DFT results

TASK gives NaSb (No. 14) (structure from r2SCAN with the rVV10 vdW correction) a calculated band gap of 1.29 eV. In the lab, NaSb (P21/c) shows a band gap of 0.82 eV.

r²SCANh gives 1:2 ordered perovskite Ba3MgTa2O9 a calculated band gap of 4.74 eV.